Calculated properties

* CoPt₇ (Fm3̄m), in the unit cell of Ru₇Co: r²SCAN density of states within about 0.2 eV of the Fermi level 0.989 states/eV per atom, spin polarisation near the Fermi level -13.29 %, largest spin moment on one atom 2.233 μB
* Al₂ZnC (R3̄m): r²SCAN density of states within about 0.2 eV of the Fermi level 0.212 states/eV per atom, mean Fermi velocity 5.941 10⁵ m/s